Simulation summary

- gas-phase dissociative electron attachment e⁻ + SnH2Me2 → SnH2Me⁻ + CH3: ωB97M-V//ωB97X-D3(BJ) (remark: not checked against measurements) thermochemical threshold energy at 0 K 1.25 eV
- reaction MoCl2(OH)(g) + e⁻ → MoCl(OH)⁻(g) + Cl(g): PBE0-D3(BJ)//ωB97X-D3(BJ) (remark: not checked against measurements) thermochemical threshold energy at 0 K 2.67 eV